Simulation summary

Compound	Space group	Theory	Remark	Formation energy [eV per atom]
palladium platinum germanide (Pd5PtGe8)	P2/m, monoclinic	PBEsol	-	-0.3
Si4CSn3	Cm	LDA	-	0.3
hafnium zirconium aluminum carbide (HfZr2AlC)	Cmc2_1, orthorhombic	PET-OMat-S (machine-learned potential)	-	-0.6
Fe4Co2SnSi	P-4m2	OFR2	doubtful: it includes the strain energy of another functional's geometry	-0.2
zirconium titanium niobium nitride (ZrTi2Nb2N5)	I4mm, tetragonal	HSE06	doubtful: it includes the strain energy of another functional's geometry	-1.5
rubidium copper gold iodide (Rb2CuAuI6)	I4/mmm, tetragonal	r2SCAN	-	-0.9
Pd3AuCu2Sn8	Pm	PBEsol	-	-0.3
intermetallic Fe8CoRhPt2	C2/m, monoclinic	SevenNet-l3i5 (machine-learned potential)	-	-0.2